Calculated properties

- KNa2CrO4 (space group I-42m, no. 121), (100) face, 11.5 Å thin film: r2SCAN meta-GGA net moment 0.12 μB/atom
- Sc4CoCu3 (space group P4/mmm, no. 123), (110) face, 8.9 Å thin film: HSE06 hybrid DFT net moment 0.07 μB/atom